At the r2SCAN level, trigonal SrMg2N2 [P-3m1, trigonal] shows a highest polar LO phonon frequency of 604 cm-1. According to PBEsol+U, monoclinic AlRuO4 [P21/c, monoclinic] has a highest polar LO phonon frequency of 756 cm-1. According to r2SCAN, monoclinic BaBi2Ga2O7 [C2, monoclinic] has a highest polar LO phonon frequency of 774 cm-1. According to r²SCAN+U and HSE06, monoclinic VSb(PO4)2 [P21/m, monoclinic] has a highest polar LO phonon frequency of 1303 cm-1. At the r²SCAN+U and HSE06 level, CaMg14CrO16 [Pmmm] shows a highest polar LO phonon frequency of 730 cm-1. According to r²SCAN+U and HSE06, rhombohedral Cs2NaCrF6 [R-3m, rhombohedral] has a highest polar LO phonon frequency of 572 cm-1. At the r2SCAN level, monoclinic CdSiAsP [Cc, monoclinic] shows a highest polar LO phonon frequency of 490 cm-1. At the r2SCAN level, orthorhombic CsNaGeF6 [Pbcm, orthorhombic] shows a highest polar LO phonon frequency of 648 cm-1. At the r²SCAN and r²SCAN+rVV10 level, monoclinic thallium carbonate [C2/m, monoclinic] shows a highest polar LO phonon frequency of 1457 cm-1. At the r²SCAN+U and HSE06 level, YNi(SO4)(OH)3 [Pnma] shows a highest polar LO phonon frequency of 3641 cm-1. According to r²SCAN and r²SCAN+rVV10, monoclinic K3BAs2 [C2/c, monoclinic] has a highest polar LO phonon frequency of 1029 cm-1. According to r²SCAN and r²SCAN+rVV10, In(TeO3)Br [P21/c] has a highest polar LO phonon frequency of 796 cm-1.